crystal & case & functional & remark & thermochemical threshold at 0 K [eV] \\
\hline
the gas-phase dissociative electron attachment e⁻ + WF5(NH2) → WF4(NH2)⁻ + F & - & ωB97M-V//ωB97X-D3(BJ) & not checked against measurements & 2.70 \\
gas-phase dissociative ionization e⁻ + Ru(CO)(CNMe) → Ru(CO) + CNMe⁺ + 2 e⁻ & CNMe: methyl isocyanide & ωB97M-V//ωB97X-D3(BJ) & not checked against measurements; a ground state's spin is unsure & 12.94 \\